RPBE gives a 4-atom Al cluster on Ta(110) (lowest form found, unreacted with the surface) (remark: the same calculation in r2SCAN+rVV10 missed its lab check) an island binding energy per atom with respect to well-separated adatoms (> 0 if bound) of 0.30 eV, an adatom detachment energy (one atom, final state an isolated adatom) of 0.52 eV, an E_form per atom (vs. bulk metal) of -0.44 eV, an energy released per atom on forming the adsorbed cluster from free gas-phase atoms (positive if exothermic) of 3.60 eV and a reaction energy for dissociation into adsorbed fragments of 2 and 2 atoms of 0.56 eV. DFT-PBEsol predicts that 1L-SnS (SnS-type) (at +2% strain along the armchair axis with the other axis held, in a form with no polar shift, on the polar form's lattice) (remark: not checked against measurements) has a total-energy difference E − E(polar) of 12.58 meV per 4-atom cell. ωB97M-V//ωB97X-D3(BJ) gives the gas-phase dissociative ionization e⁻ + GeCl3Br → GeCl2Br⁺ + Cl + 2 e⁻ (remark: not checked against measurements) a thermochemical threshold Eth(0 K) of 12.08 eV. r2SCAN-D4//ωB97X-D3(BJ) gives the gas-phase dissociative ionization e⁻ + InMe(NHtBu) → In(NHtBu)⁺ + CH3 + 2 e⁻ (remark: not checked against measurements) a thermochemical threshold Eth(0 K) of 7.79 eV. RPBE predicts that the C54 TiSi2 (011) twin boundary with P substituting for Si (solute coverage 0.88 nm⁻², axes a < b < c) (remark: not checked against measurements; the solute's site lies off the boundary plane) has a segregation energy from the same sort of site in bulk TiSi2 (negative if bound) at the most stable site of 0.03 eV. ωB97M-V//r2SCAN+rVV10 predicts that the reaction N-H* + Ti(NMe2)4 → N-Ti(NMe2)3* + HNMe2 (first ligand exchange) on β-Si3N4(0001) substrate with reactive-site densities of 6.0 NH2/nm² and 6.0 NH/nm² (1.50 nm² surface cell) (remark: r2SCAN+rVV10 missed its lab check on barriers; includes a rearrangement after desorption) has an energetic span of the reaction path, desorption included (largest rise from any state to a later one) of 1.36 eV. DFT (r2SCAN) predicts that one impact of a neutral 15 eV He atom on bare W(100) (incident along the normal, on a line that passes 0.70 Å from W at the top and 1.64 Å from W 1.5 Å below the top, slab at 0 K, at the moment of the greatest force on the projectile) (remark: not checked against measurements; one trajectory, not a mean) has an E_pot relative to the resting slab plus the isolated projectile of 9.97 eV. B2GP-PLYP-D3(BJ)//ωB97X-D3(BJ) gives gaseous AlMe(OH2) (name: aqua(methyl)aluminium) (remark: not checked against measurements; more diffuse functions might bind the anion more; the ion is at best metastable; a dipole-bound anion wouldn't show in this basis) an AEA (anion consists of loosely bound fragments) of -0.03 eV. PBEsol on rescaled r2SCAN geometries gives a freestanding 0.35-nm-thick (10-10)-oriented thin film of hexagonal vanadium disilicide [P6222] (5-atomic-layer slab with two Si-terminated surfaces, each cleaved 0.64 Å above the underlying Si layer) (remark: functionals differ widely on its moments) a max. site magnetic moment of 0.00 Bohr magnetons. DD-RSH-CAM predicts that interstitial O in ScAl7N8 [Cm] (an ordered alloy) (remark: a lower state may be missing; the carriers may be the host's own; a charge may not be stable; this method missed its lab check) has a maximum stable charge state, q_max of 2 e. B3LYP-D4/C-PCM with 12 explicit outer waters predicts that [MnCl3(H2O)3] in water (OC-6 geometry, quintet) has a mean Mn–Cl bond distance of 2.313 Å, a d_avg(Mn–OH₂) of 2.181 Å, a nHB donated to outer-shell waters of 6 and a number of hydrogen bonds donated to the solute by outer-shell water molecules of 3. hybrid DFT (HSE06) predicts that the P interstitial (P_i) in rutile tin(IV) oxide (remark: a lower state may be missing; an unsure finite-size correction; the host's gap may be too narrow; this method missed its lab check) has a (3+/5+) transition level above the valence band of 2.28 eV and a (3+/5+) transition level below the conduction band of 0.58 eV. r2SCAN-D4/SMD//B3LYP-D4 predicts that the aqueous reaction HF + [SiH(OH)(BH3)(SiH3)]⁻ → [SiF(OH)(BH3)(SiH3)]⁻ + H2 (non-ionized species at 1 mol·L⁻¹ in pure water, solvent not modeled explicitly) (remark: ωB97M-V favors borates' fluorination far too much, to judge by measurements; the continuum hydrates HF too weakly; continuum solvation is poor at so high a charge) has a ΔrG(25 °C) of -125.8 kJ/mol. r2SCAN+rVV10 predicts that Mg_1 on clean MgO(100) (remark: this method missed its lab check on metal adatoms) has an atomic adsorption energy with respect to the isolated atom (negative means binding) of -0.551 eV. harmonic transition-state theory on r2SCAN+rVV10//rev-vdW-DF2 gives the surface step Si3H8* + F* ⟶ SiH3SiH2SiH2* + HF* on RuSi(110) with the CsCl structure and mixed Ru/Si termination (remark: the same calculation in rev-vdW-DF2 missed its lab check on barriers; an adsorbate has partly split) a log10 kb (s⁻¹ per site, unit coverages) at 300 °C of 8.1. r2SCAN-D4//ωB97X-D3(BJ) predicts that the gas-phase dissociative ionization e⁻ + Sn(OH)(acac) → Sn(OH) + acac⁺ (rearranged) + 2 e⁻ (acac: acetylacetonato) (remark: not checked against measurements) has a thermochemical threshold Eth(0 K) of 12.31 eV. HSE06//r2SCAN+rVV10 gives diamond(100) slab with O surface coverage of 7.9 atoms per square nanometre, built from the bare (2×1) surface with symmetric dimers (1.01 nm² surface cell) (remark: a rebuilt layer, which a real surface needn't reach; r2SCAN+rVV10 missed its lab check on level shifts; r2SCAN+rVV10's magnetism here may be an artefact) a ΔE_vac vs. the unmodified surface (referenced to the potential deep in the slab) of 1.31 eV. r2SCAN ΔSCF predicts that an O atom (of a hydroxyl; neighbours Ga at 1.87 Å (which has 4 O), Ga at 2.22 Å (4 O), In at 2.36 Å (6 O); H at 0.987 Å; 0.99 Å from the defect) at interstitial H (charge -1; as a hydroxyl; nearest metals Ga at 2.4 Å, Ga at 2.5 Å, In at 2.7 Å, In at 2.7 Å and Ga at 2.7 Å) in a-InGaO (In:Ga = 1:1) (remark: a learned potential made the glass; metals trap two of the electrons, and in HSE06 such forms are almost never as stable as charge +1; includes a lasting rearrangement of the glass; without the cell's charged background, about 0.2 eV higher per unit of positive charge) has an O 1s chemical shift in binding energy, referenced to the average of all O sites in the defect-free film of 1.60 eV. r2SCAN-D4//ωB97X-D3(BJ) predicts that the gas-phase ion-pair formation e⁻ + AlFI2 → AlFI⁺ + I⁻ + e⁻ (remark: not checked against measurements) has a thermochemical threshold Eth(0 K) of 8.22 eV. r2SCAN+rVV10 + transition-state theory with a kT/h prefactor predicts that oxygen vacancy near the a-Al2O3/a-InGaZnO4 interface (1.4 Å into the amorphous Al2O3 from interface 2, total charge 0, reaction: the O vacancy + H2 → 2 H on its cations) (remark: one path at one site in one model; not checked against measurements) has a decadic logarithm of the forward rate constant in 1/s, corrected for zero-point energy, at 125 °C of -2.7, a decadic logarithm of the forward rate constant in 1/s, corrected for zero-point energy, at 400 °C of 3.9, a zero-point-corrected log10 of the reverse reaction rate in s⁻¹ at 125 °C of -10.9 and a zero-point-corrected log10 of the reverse reaction rate in s⁻¹ at 400 °C of -0.9. rev-vdW-DF2 gives the surface reaction CH3CH2C(O)CHCHCHCH* + O* ⟶ CH3CHC(O)CHCHCHCH* + OH* on the Ni(111) slab (remark: not checked against measurements; close to its periodic image, so may depend on the cell's size) a reaction energy with each species adsorbed separately of 0.04 eV. PBEsol ΔSCF on r2SCAN+rVV10 geometries gives a surface Si atom (bonded to 3 Co and 2 Si, and to C of the adsorbate; level with the adsorbate-free surface's top heavy atom) beside intact adsorbed hexafluoroacetylacetone (enol) on adsorbate-free CoSi2(111) cut to expose an intact Si-Co-Si sandwich layer (adsorption density 0.91 nm⁻²) (remark: its lab check passed, but had no case like this) a Si 2p3/2 binding energy (referenced to the Fermi level, calibrated to one measured line) of 99.48 eV and a Si 2p3/2 CLS relative to the substrate component of -0.10 eV. HSE06 on r2SCAN geometries gives an O atom (bonded to 2 In and 2 Zn; to 1 In and 2 Zn without the defect; 2.82 Å from the defect) at interstitial H (charge -1; as a hydroxyl; nearest metals In at 2.5 Å, In at 2.6 Å, Zn at 2.6 Å, Zn at 2.7 Å and In at 2.9 Å) in amorphous phase of In-Ga-Zn-O with 5:1:6 cation stoichiometry (remark: such values missed their lab check; a learned potential made the glass; it may ionize in a larger cell; metals trap two of the electrons, and in HSE06 such forms are almost never as stable as charge +1; includes a lasting rearrangement of the glass; the sign means little, as η is near 1) an oxygen-17 quadrupolar coupling C_Q of -2.78 MHz. DFT-PBEsol gives wurtzite Al0.83Sc0.17N with Lu on 16.7% of the cation sites (stress-free, one quasi-random Al32Sc8Lu8N48 cell, uniform polarization reversal through the layered hexagonal structure) (remark: not checked against measurements) a ferroelectric switching barrier of 90.1 meV per formula unit, an energy difference between the reversed and initial states at fixed dopant positions of -6.3 meV per formula unit and a half of the polarisation reversal 2P_s along the c-axis of 108.2 μC cm⁻². ωB97M-V//ωB97X-D3(BJ) predicts that the gas-phase dissociation Ta(NEt)Br3⁻ → Ta(NEt)Br2⁻ + Br (remark: not checked against measurements; a ground state's spin is unsure; spin-contaminated) has a dissociation energy at 0 K of 4.07 eV. LAK on r2SCAN geometries gives an O atom (bonded to 3 In; 3.55 Å from the defect) at an O vacancy (charge 0; the missing O was bonded to 2 In and 1 Ga; nearest metals In at 1.7 Å, In at 2.3 Å, Ga at 2.4 Å, Ga at 3.1 Å and Zn at 3.5 Å) in amorphous In-Ga-Zn oxide (In:Ga:Zn = 3:1:2) (remark: such values missed their lab check; a learned potential made the glass; it may ionize in a larger cell) an oxygen-17 quadrupolar coupling C_Q of 5.50 MHz. detailed balance with unit sticking on RPBE//rev-vdW-DF2 predicts that the CO2/Mo(321) adsorption system (remark: the same calculation in rev-vdW-DF2 missed its lab check on binding energies) has a common logarithm of the desorption rate coefficient k_des in s⁻¹ at 200 °C of 5.0, a common logarithm of the desorption rate coefficient k_des in s⁻¹ at 300 °C of 7.0 and a common logarithm of the desorption rate coefficient k_des in s⁻¹ at 400 °C of 8.3. ωB97M-V//ωB97X-D3(BJ) gives the gas-phase dissociative ionization e⁻ + GeCl2(OMe) → GeCl(OMe) + Cl⁺ + 2 e⁻ (remark: not checked against measurements) a thermochemical threshold Eth(0 K) of 14.77 eV. LDA on r2SCAN+rVV10 geometries predicts that a freestanding HfO2 membrane with (101) faces and 3 cation layers, derived from the centrosymmetric Pbcn polymorph (hkl relative to a 4.9 Å × 5.7 Å × 5.2 Å cell, unpassivated) (remark: not checked against measurements; the film left that phase as it relaxed, and what it became depends on the search) has a surface excess energy per unit area relative to the parent crystal, averaged over both sides of 1.483 J/m2, a total energy relative to the bulk m-phase (P21/c) of 1444.0 meV per cation and a magnitude of the vacuum potential step across the slab of 0.04 eV. rev-vdW-DF2 predicts that freestanding 2H-MoS2 (monolayer, 2% biaxial tensile strain) with one adsorbed S atom has a preferred charge state when the Fermi level lies at the middle of the band gap of 0.00 e. ωB97M-V/SMD//B3LYP-D4 predicts that the intermediate in the aqueous cleavage of the Si-N bond of Si(OH)-NH at a corner of the cage Si4(NH)6, whose other corners bear H (a cluster model of silicon nitride) by H3PO4 (3 further explicit waters, etchant at 1 mol/L, associative path; at this point: adduct) has a Wiberg bond index of the Si–N bond to the leaving group of 0.33, an intrinsic atomic orbital (IAO) charge on the Si center of 1.76 e and an IAO charge on the leaving N of -0.96 e. ωB97X-D3(BJ) predicts that gaseous AlMe(OtBu) (name: (tert-butoxo)(methyl)aluminium) has an Al–C distance (center to ligand) of 1.966 Å, an Al–O interatomic distance of 1.699 Å and a carbon–aluminum–oxygen angle of 114 deg.